First-principles data

When a surface W atom (bonded to 10 W, and to Cl of the adsorbate; level with the adsorbate-free surface's top heavy atom; one of 2 alike) beside reacted ClF3 (split into Cl (on W) and 3 × F (on W)) on clean (110) surface of tungsten (at a coverage of 0.88/nm²) is calculated with r²SCAN on r²SCAN+rVV10 geometries (remark: other products may be lower), the ground-state q_Bader(W) is 0.14 e, the Bader charge of W with the core hole (hole charge included) is -0.43 e and the max–min spread in initial-state W 4f7/2 chemical shifts among like atoms is 0.11 eV.